Simulation summary

Formula	Space group	Theory	Result
Na2YScO4	P2/m, #10	r2SCAN	electron mass (at 8° from a) 0.92 m_e; electron mass (along b) 1.1 m_e; electron mass (at 8° from the normal to the ab plane) 1.9 m_e
LaNdH2I4	P-6m2	r2SCAN+rVV10	electron mass (in the ab plane) 1.6 m_e; electron mass (along c) 3.1 m_e